We ran DFT (r2SCAN) on orthorhombic Ba2ZnS3 in Pnma (-0.8% isotropic strain within the (001) plane) and found that its electron effective mass is 0.56 m_e.

We ran DFT (r2SCAN) on triclinic BaSc2Se4O12 in P-1 (remark: doubtful) and found that its electron effective mass is 1.60 m_e.

When orthorhombic CBr4N2S3 in Pna21 (pressurized to 3 GPa) is calculated with TASK, the electron effective mass is 3.79 m_e.

When C6H8Cl2N2Ni in P2/c is calculated with r²SCAN+rVV10, the electron effective mass is 2.20 m_e.

When RbMgCrCl6 in P312 (on the lattice of RbMgCrBr6) is calculated with hybrid DFT (HSE06), the electron effective mass is 5.36 m_e.

We ran hybrid DFT (HSE06) on rhombohedral ZnTlN3O6 in R3 (remark: doubtful) and found that its electron effective mass is 3.10 m_e.

When orthorhombic K2CdSn in Cmcm is calculated with MVS (remark: doubtful: the gap is so narrow that the bands may be inverted), the electron effective mass is 0.58 m_e.

We ran DFT (PBEsol) on Ga5N2P2As in Imm2 (+2% uniaxial strain along [010], other dimensions held) and found that its electron effective mass is 0.06 m_e.

We ran PBEsol+D3(BJ) on tetragonal NOClF4 in I4cm (pressurized to 1 GPa) and found that its electron effective mass is 1.86 m_e.

We ran DFT (LDA) on Mg2ZnGeO4 in C2/m and found that its electron effective mass is 0.77 m_e.

We ran DFT (r2SCAN) on orthorhombic CaGa2Se2Te2 in Cccm (+2.4% isotropic strain within the (001) plane) and found that its electron effective mass is 0.36 m_e.

When orthorhombic Zn6Hg2S6TeSe in Imm2 (-0.8% isotropic strain within the (001) plane) is calculated with hybrid DFT (HSE06), the electron effective mass is 0.15 m_e.

When cubic SrSnO3 in Pm-3m (+3% biaxial strain in the (111) plane) is calculated with GLLB-SC, the electron effective mass is 0.23 m_e.

When LiAlS2 in R-3m is calculated with v2-sregTM, the electron effective mass is 0.55 m_e.

When rhombohedral LuGaB2O6 in R-3 (+1.5% isotropic strain within the (0001) plane) is calculated with DFT (PBEsol), the electron effective mass is 0.56 m_e.

When moissanite-6H (silicon carbide) (applied [11-20]–[1-100] shear of +3.6%) is calculated with DFT (PBEsol) (remark: doubtful: the result may have an error that comes from the set-up or the analysis), the electron effective mass is 0.41 m_e. Measurements on unstrained SiC (6H, P63mc) find an electron mass of 0.61 m_e.

We ran r²SCAN+D3(BJ) on alpha-arsenic telluride in C2/m and found that its electron effective mass is 0.14 m_e. In experiments on As2Te3 (C2/m), the electron mass is 0.36 m_e (300 K).

We ran r²SCAN+D4 on C4H3As3 in Pc and found that its electron effective mass is 2.04 m_e.

When cubic Li4HF3 in Pm-3m (under uniaxial strain of +0.75% in the [111] direction) is calculated with hybrid DFT (HSE06) (remark: doubtful: the differences between the cells may be largely numerical noise or rounding), the electron effective mass is 1.21 m_e.

We ran WC on orthorhombic Rb2TaNbO6 in Imm2 (applied [010]–[100] shear of +1.12%) and found that its electron effective mass is 0.56 m_e.

When triclinic ZnInGaSe3Te in P1 (P1 atomic arrangement with 67% mixed pairs) is calculated with EV93, the electron effective mass is 0.19 m_e.

When AgAlSeSO8 in C2/m (C2/m order with 100% unlike pairs) is calculated with DFT (PBEsol), the electron effective mass is 0.60 m_e.

We ran rVV10 on C6H4F8N2O6 in P-1 (at 2 GPa) (remark: doubtful: the cell isn't fully relaxed) and found that its electron effective mass is 5.20 m_e.

When hexagonal cadmium sulfide (uniaxial ε_[1-100] = +1%, ε⊥ = 0) is calculated with PBEsol+D3(BJ), the electron effective mass is 0.10 m_e. In experiments on unstrained CdS (wurtzite, P63mc), the electron mass is 0.208 m_e.